Simulation summary

crystal & space group & case & method & remark & result \\
\hline
tetragonal SrTiO$_3$ & - & missing Ti atom ($\mathrm{v_{Ti}}$), charge -4, atom: Sr with 12 O at 2.57 to 2.98 Å, 3.2 Å from the defect & HSE06 ΔSCF on r2SCAN geometries & such values missed their lab check, which had only other elements & core-level Sr 3d binding-energy shift (relative to the perfect crystal) 0.05 eV \\
initially clean m-HfO$_2$(-111) after O → 2 Br exchange at 1.5 O sites per nm² & - & reaction O(surface) + Br2(g) → 2 Br(surface) + 1/2 O2(g), A = 1.31 nm² per surface cell & rev-vdW-DF2//r2SCAN+rVV10 & not checked against measurements & mean reaction energy (from zero up to this coverage) -0.47 eV \\
wurtzite GaN & P63mc & S on N's site, in its lowest form at each charge & HSE06 & not checked against measurements & lowest principal value of the elastic dipole (positive if it expands the crystal) (charge +1, Fermi level at the valence band top) 14.6 eV; middle principal value of the elastic dipole (positive if it expands the crystal) (charge +1, Fermi level at the valence band top) 16.6 eV; highest principal value of the elastic dipole (positive if it expands the crystal) (charge +1, Fermi level at the valence band top) 16.6 eV \\
wurtzite ZnO & - & Sn atom occupying a Zn lattice site ($\mathrm{Sn_{Zn}}$), +2 charge state, 1 × 10²⁰ defects per cm³, excluding scattering by free carriers, isotropic average & HSE06 (partly with r2SCAN force constants) + T-matrix and Boltzmann transport & the same calculation in r2SCAN missed its lab check on dopants that give free carriers; the change in the bonds probably reaches beyond the atoms calculated & lattice thermal conductivity at 300 K (with only the defect's mass change) 45.2 W/(m K) \\
aqueous reaction HF + [BF3(OH)]⁻ → [BF4]⁻ + H2O & - & undissociated solutes at 1 mol L⁻¹ in pure water, no explicit solvent molecules & LC-ωPBE-D3(BJ)/SMD//B3LYP-D4 & ωB97M-V favors borates' fluorination far too much, to judge by measurements; the continuum hydrates HF too weakly & Gibbs energy of reaction at 25 °C -48.9 kJ/mol \\
Ca-doped polar orthorhombic Hf$_{0.5}$Zr$_{0.5}$O$_2$ (Pca2₁) with Ca on 3.12% of cation sites and charge-compensating vacancies on 1.56% of O sites & - & coherent with the (001) plane of the polar phase at +2% biaxial strain, in its own most stable orientation, one SQS supercell (Zr$_{16}$Hf$_{15}$CaO$_{63}$) & PBEsol & not checked against measurements & shortest edge of the pseudocubic cell 4.980 Å; middle edge of the pseudocubic cell 5.140 Å; longest edge of the pseudocubic cell 5.350 Å \\
Cl⁻ substitution at [PtCl₄(OH)₂]²⁻ in water (consuming H⁺ and giving [PtCl₅(OH)]²⁻ + H₂O) & - & - & ωB97M-V/SMD//B3LYP-D4 with 12 explicit outer waters & not checked against measurements, and ωB97M-V/SMD's mean absolute error on binding constants is 1.8 log units & log10 of the equilibrium constant at 25 °C 3.5; standard Gibbs energy of reaction at 25 °C -19.9 kJ/mol \\
amorphous Ta2O5 with 4.7 OH per nm², carrying the product of O-H* + Ru(dmbd)(CO)3 → O-Ru(CO)3(dmbd·H)* & - & H2 adsorbed, slab cell with a surface area of 1.27 nm² & HSE06-D3(BJ)//r2SCAN+rVV10 & not checked against measurements; one patch of a glass that a learned potential made; the precursor's own reaction is doubtful; the slab has a lower form & molecular adsorption energy (negative if bound) -0.14 eV \\
Si solute atom in the [001]-tilt Σ5 (310) symmetric grain boundary of bcc Mo & - & substitutional at the most compressed Mo site, one solute per 0.78 nm² & r²SCAN & this method missed its lab check & segregation energy from a substitutional site in bulk Mo (negative if bound) 0.04 eV \\
clean Ru(0001) vs. amorphous SiO$_2$ with 4.1 OH/nm² & - & initial uptake of RuO4 after the inhibitor 1,2,4-triazole (100 Pa; a layer with a one-molecule gap in each cell wherever it stays), 10 Pa precursor partial pressure & transition-state theory on optB88-vdW//r2SCAN+rVV10 (no better than guessing on published processes) & r2SCAN+rVV10 missed its lab check on sticking probabilities; first steps on ideal surfaces, not a film's selectivity; one patch of a glass that a learned potential made; the limits are for a further step that takes 1 s or no time; the slab has a lower form; this approach missed its lab check on selectivity; uptake on Ru(0001) may be too high & lower limit of log10 of the uptake rate on Ru(0001) over that on SiO2 (150 °C) 10.1; lower limit of log10 of the uptake rate on Ru(0001) over that on SiO2 (250 °C) 9.0; upper limit of log10 of the uptake rate on Ru(0001) over that on SiO2 (150 °C) 22.2; upper limit of log10 of the uptake rate on Ru(0001) over that on SiO2 (250 °C) 21.1 \\
amorphous Ga-Zn-O with Ga:Zn = 5:1 & - & Ga atom (bonded to 5 O at 1.83 to 2.07 Å), quenched, defect-free, sample ID 1 & r²SCAN & such values missed their lab check; a learned potential made the glass & quadrupole coupling C_Q of ⁷¹Ga -24.4 MHz; field-gradient asymmetry η 0.50 \\
gas-phase reaction InCl2Br → InClBr + Cl & - & - & ωB97M(2)//PBE0-D3(BJ) & not checked against measurements & bond dissociation enthalpy at 298 K 358.9 kJ/mol \\
reaction of MoBr$_4$ with SiH$_4$ to form Mo(SiH$_3$)Br$_3$ and HBr in the gas phase & - & - & ωB97X-D3(BJ) & - & Mo-Br distance (reacting bond in the first reactant) 2.36 Å; Mo-Br Mayer bond order (reacting bond in the first reactant) 1.17; Hirshfeld charge on the Mo in the first reactant 0.49 e; H-Si distance (reacting bond in the second reactant) 1.48 Å; H-Si Mayer bond order (reacting bond in the second reactant) 0.96 \\
atomic H adsorbed on the clean TiN(100) surface & - & coverage of 0.86 nm⁻² & RPBE & the same calculation in r2SCAN+rVV10 missed its lab check & adsorption energy (negative if bound) -1.96 eV; adsorption energy (against half a free H2 molecule) 0.33 eV \\
amorphous phase of Si$_4$O$_5$N$_2$ & - & one H2O molecule, at one cell's bottleneck, in a ring of 9 Si, 2 N and 7 O atoms, centred 2.12 Å from the nearest atom of the undisturbed glass, closest contact O to Si 2.03 Å & transition-state theory on r2SCAN+rVV10 & not checked against measurements; a learned potential made the glass; may hold only below about 10^2 Pa; for the intact gas, which may also react with the glass; a lower path may be missing; the top is approximate, as no saddle converged; uncertain by an order of magnitude or more; a real film may be far more permeable & log10 of the permeability in mol/(m s Pa) (that cell's, dilute gas, 25 °C) -18.4 \\
the reaction Si(CH3)2(OCH(CH2N(CH3)2)(CH3))* → dmap* + Si(CH3)2* on Cu(111) & - & dmap: 1-dimethylamino-2-propoxide & rev-vdW-DF2 & not checked against measurements & reaction energy (each species adsorbed separately) 0.76 eV \\
In-Ga-Zn oxide (amorphous, 3:1:1 metal atomic ratio) & - & O atom (bonded to 1 In, 1 Ga and 1 Zn at 1.79 to 2.11 Å), quenched, defect-free, sample ID 4 & LAK on r2SCAN geometries & such values missed their lab check; a learned potential made the glass & quadrupole coupling C_Q of ¹⁷O 5.22 MHz \\
amorphous Ga-Zn-O with Ga:Zn = 2:1 & - & O atom (bonded to 2 Ga and 2 Zn at 1.90 to 2.09 Å), quenched, defect-free, sample ID 1 & r2SCAN with semicore states & such values missed their lab check; a learned potential made the glass & quadrupole coupling C_Q of ¹⁷O 3.03 MHz \\
vacuum-separated ZrO$_2$ (110) slab containing 8 cation layers and constructed from the monoclinic structure (space group P21/c) & - & 39 Å² surface cell, 1 × (one O swapped for 2 Cl) on each of the top and bottom faces & r2SCAN+rVV10 & not checked against measurements & surface energy (mean of both faces, relative to the crystal and free HCl and H2O at 0 K) 0.73 J/m²; energy relative to the bulk monoclinic (P21/c) phase and free HCl and H2O at 0 K 220.7 meV per cation; energy change from the bare film (per O replaced by 2 Cl, taking up HCl and giving off H2O, negative if favorable) -2.351 eV; magnitude of the difference between its faces' vacuum levels 0.00 eV; change in ionisation energy from the bare film (from the bulk band edge, mean of both faces) 2.72 eV \\
amorphous In-Ga oxide (In:Ga = 1:2) & - & O atom (bonded to 1 In and 2 Ga; 3.26 Å from the defect) at interstitial H (charge +1; as a hydroxyl; nearest metals Ga at 2.5 Å, Ga at 2.6 Å, In at 2.7 Å, Ga at 2.7 Å and In at 2.9 Å) & r²SCAN & not checked against measurements; a learned potential made the glass; includes a lasting rearrangement of the glass; without the cell's charged background, about 0.2 eV higher per unit of positive charge; with the core hole its sign may differ & initial-state O 1s binding-energy shift (relative to its element's mean in the defect-free film) 0.22 eV; initial-state O 1s binding-energy shift (relative to the same atom without the defect) 0.31 eV \\
CHCHC/C54-TiSi$_2$(111) (Si-terminated) & - & - & optB88-vdW//rev-vdW-DF2 & the same calculation in rev-vdW-DF2 missed its lab check & formation energy (against CH4(g) and H2(g)) 3.62 eV \\
4H-SiC & - & H–O complex ($\mathrm{H_{i}}$–$\mathrm{O_{C}}$), 4H polytype, charge +1, on the C site with 4 Si at 1.88 to 1.90 Å, atom: Si with 1 H at 1.77 Å, 3 C at 1.87 to 1.88 Å and 1 O at 1.97 Å, 1.8 Å from the defect & r²SCAN & - & Bader charge of Si (ground state) 2.75 e; change in the Bader charge of Si (from the perfect crystal) 0.01 e \\
a single Co adatom on Rh(111) & - & - & transition-state theory on r2SCAN+rVV10 with PBEsol's prefactor & this method missed its lab check on barriers; the slab's magnetism may be an artefact; only a scale, as the barrier is under 3 kT & rate per path of hopping in the easiest direction (250 °C) 1.8e+11 s⁻¹; rate per path of hopping in the easiest direction (400 °C) 3.4e+11 s⁻¹ \\
the aqueous cleavage of the W-O bond of WO2(OH)-OWO2OH (a cluster model of WO3) by HO2⁻ (keeping its O-O bond) & - & 3 further explicit waters, etchant at 1 mol/L, a path on which the metal first binds the new group & PBE0-D3(BJ)/SMD//B3LYP-D4 & this method missed its lab check; includes the metal's uptake of water; the metal may hold too few waters; forms with a further bridge, which can be much lower, were left out & Gibbs energy of the reactant complex relative to the separated reactants (25 °C) -104.0 kJ/mol; Gibbs energy of the first intermediate relative to the separated reactants (with the bond whole and a new group other than water on the metal, 25 °C) -90.7 kJ/mol; Gibbs energy of the second intermediate relative to the separated reactants (with the bond whole and a new group other than water on the metal, 25 °C) -88.3 kJ/mol; Gibbs energy of the product complex relative to the separated reactants (25 °C) -75.8 kJ/mol \\